Simulation summary

## Rb2Cu2Ti2PN3 in Fmm2
MACE-MPA-0 (machine-learned potential) results
remark: doubtful: the cell and its end members may not have kept one structure
energy of mixing from RbCuTiN2 and RbCuTiP2 in the P-4m2 structure: -7.491 meV/atom